Task: estimate the r²SCAN with HSE06 band edges result for an arsenic vacancy defect in tetragonal Be₂GeSiAs₄ (I-4, No. 82).
Answer: 0–0 transition energy for hole capture starting from charge state -1 0.89 eV, lattice relaxation energy for hole capture by the -1 charge state 0.18 eV, average phonon energy for hole capture in charge state -1 29 meV, Huang–Rhys factor (lower bound) for hole capture in the -1 charge state 6.2, classical NMP hole-capture barrier (initial charge state -1) 0.70 eV and PL band maximum ħω_max for radiative capture of a VBM hole in charge state -1 0.71 eV

Task: estimate the r²SCAN with HSE06 band edges result for a copper atom occupying a beryllium lattice site in beta-BeO (remark: further charges may be stable).
Answer: E_ZPL (electron capture, initial charge 0) 5.00 eV, Franck–Condon relaxation energy on electron trapping by the 0 charge state 1.15 eV, avg. phonon energy (e⁻ capture at q = 0) 109 meV, lower-bound Huang-Rhys factor for capture of an electron by the defect with charge 0 10.5, classical activation energy for non-radiative electron capture by a centre of charge 0 3.22 eV and PL band maximum ħω_max for radiative capture of a CBM electron in charge state 0 3.85 eV